When B$_{6}$AsP$_{3}$Sb$_{2}$ (space group No. 1) is calculated with LDA (remark: doubtful: it includes the strain energy of another functional's geometry), the formation energy is -0.06 eV/atom.
When CuIrMg$_{4}$ (space group No. 97) (under an applied pressure of 7.5 GPa) is calculated with HISS (remark: without LO-TO splitting), the highest zone-center phonon frequency is 343 cm-1.
We ran GGA-PBEsol on IrPS (space group No. 198) ([001] axis strained uniaxially by +1.2%) (remark: without LO-TO splitting) and found that its highest zone-center phonon frequency is 466 cm-1.
We ran LDA on SnCoCd$_{2}$ (space group No. 194) and found that its density of states within about 0.2 eV of the Fermi level is 0.368 states/eV per atom.
We ran HSE on Nb$_{3}$Ta$_{2}$C$_{2}$N$_{3}$ (space group No. 187) (constrained to the Ta$_{2}$Mo$_{3}$C$_{2}$N$_{3}$ lattice) and found that its theoretical band gap is 0.00 eV.
When Mg$_{3}$N$_{2}$ (magnesium nitride) (space group No. 167) is calculated with GGA-PBEsol (remark: without LO-TO splitting), the highest zone-center phonon frequency is 554 cm-1.
We ran MS-B86bl on Ge$_{5}$Si$_{2}$C (space group No. 35) and found that its formation energy is 0.26 eV/atom.
When RhAsSe (space group No. 198) is calculated with r²SCAN+D3(BJ), the static dielectric constant is 22.2.
We ran r²SCAN on CdBeGeO$_{4}$ (space group No. 82) and found that its hole mass (harmonic mean over directions) is 1.920 m_e.
When HfAg$_{2}$BaSe$_{3}$S (space group No. 1) is calculated with GGA-PBEsol (remark: doubtful: the cells may differ in a second way, such as a distortion that only some of them made, so their differences needn't come from the stated change), the hole mass (harmonic mean over directions) is 0.425 m_e and the energy of mixing from BaAg2HfSe4 and BaAg2HfS4 in the I222 structure is -2.279 meV/atom.
We ran r²SCAN-L on Pb$_{5}$CuY (space group No. 123) and found that its theoretical band gap is 0.00 eV.
We ran GGA-PBEsol on Ga$_{3}$Sb$_{2}$N (space group No. 36) and found that its highest zone-centre vibration of the computed cell is 531.0 cm⁻¹ and its energy of mixing from GaN and GaSb in the P63mc structure is 165.1 meV/atom.